First-principles data

At the DFT-PBE level, Na2AgAl3O6 (C2/m, monoclinic) (C2/m ordering, 56% unlike pairs) (remark: doubtful: it includes the strain energy of another functional's geometry) shows a total energy minus that of the C2/m configuration in which 67% of pairs are unlike of -3.482 meV/atom.